DFT results

Formula  Space group  Case  experiment  Method  c33 [GPa]  c44 [GPa]  Voigt-Reuss-Hill Poisson ratio ν_VRH  Isotropic aggregate V_P [km/s]  Transverse elastic wave velocity in the polycrystal [km/s]  Debye temperature Θ_D from the average sound velocity [K]
hexagonal CdTe  -  starting from the wurtzite structure  CdTe (F-43m): Poisson's ratio = 0.4, longitudinal speed of sound = 3.08 km/s, Debye temperature = 160.8 K (from elastic constants, limit T to 0 K); CdTe (zincblende, F-43m): transverse speed of sound = 1.7 km/s (300 K)  PBE  63.48  11.33  0.333  3.105  1.554  157.3
ordered TlCl0.5Br0.5  P4/mmm, No. 123  -  -  WC  50.00  11.60  0.322  2.513  1.288  140.8
SrPbSn2O6  P4/mmm  -  -  r2SCAN  313.6  90.28  0.259  6.205  3.541  492.5
AlBNP  P3m1, No. 156  -  -  PBE  380.3  83.15  0.207  10.39  6.319  917.7